Computed values

| Formula | Symmetry | Case | Method | Elastic strain energy [meV/atom] | Uniaxial stress (+ tensile, − compressive) [GPa] |
|---|---|---|---|---|---|
| ordered Cd0.25Zn0.75Te | R3m | under uniaxial strain of +4.5% in the [11-20] direction, other dimensions fixed | PBEsol | 13.49 | 3.142 |